Y3Au2Zn (P4/mmm), (110) surface, thickness t = 7.5 Å / MGGAC (remark: doubtful) / near-Fermi-level density of states (DOS, window half-width ≈ 0.2 eV): 0.949 states/eV per atom
Au5Ag2Cu (I4/mmm), (100) surface, thickness t = 10.0 Å / BEEF-vdW (remark: doubtful) / near-Fermi-level density of states (DOS, window half-width ≈ 0.2 eV): 0.287 states/eV per atom